First-principles data

According to rVV10, Sn4C2TeSe (P-6m2, #187) (remark: doubtful: it includes the strain energy of another functional's geometry) has a ΔH_f of 0.62 eV atom⁻¹.

At the MACE-MPA-0 (machine-learned potential) level, SnSi4Ge5 (Imm2, #44) (shear strain of +4.5% between the [100] and [001] directions) shows an energy difference ΔE with respect to the unstrained lattice of 6.580 meV atom⁻¹ and a τ of 2.027 GPa.